{"compound": "cubic NiV2", "space_group": "Fm-3m, #225", "method": "DFT (LDA)", "V/N [Å³/atom]": 13.5}
{"compound": "orthorhombic YScAlN3", "space_group": "Imm2, #44", "method": "DFT-PBEsol", "V/N [Å³/atom]": 11.4}
{"compound": "rhombohedral Ga3Al2Sb3As2", "space_group": "R3m, #160", "method": "DFT (LDA)", "V/N [Å³/atom]": 25.8}
{"compound": "MgGeO3", "space_group": "C2/m", "system": "+2% biaxial strain in the (001) plane, other dimensions held", "method": "DFT-PBEsol", "average nearest-neighbour interatomic distance [Å]": 1.816, "shortest Mg–X distance (X in the first shell) [Å]": 2.028, "maximum distance from Mg to its first-shell neighbors [Å]": 2.203}
{"compound": "CsPbCl3", "space_group": "I4/mcm", "method": "DFT-PBE", "formation energy [eV atom⁻¹]": -1.58}
{"compound": "trigonal Ni2SeTe", "space_group": "P-3m1, #164", "system": "cell parameters taken from Cr2SeTe", "method": "DFT-PBEsol", "net magnetic moment μ [μB per atom]": 0.05}
{"compound": "monoclinic SnGeSi2O8", "space_group": "C2, #5", "method": "DFT (LDA)", "remark": "doubtful: it relaxed to a cell whose proportions differ from the given one's by over 8%", "V/N [Å³/atom]": 12.7}
{"compound": "Ti2NbTaSi8", "space_group": "Pmm2", "method": "PET-OMat-S (machine-learned potential)", "frequency of the lowest Γ-point optical mode (negative values denote imaginary frequencies) [cm^-1]": 65.40}